Formula  Space group  Theory  Remark  Formation energy [eV per atom]
Li3H3N2  Pm  PBEsol  -  -0.5
Ti4MoS5Se5  P3m1  r²SCAN  doubtful: it includes the strain energy of another functional's geometry  -1.2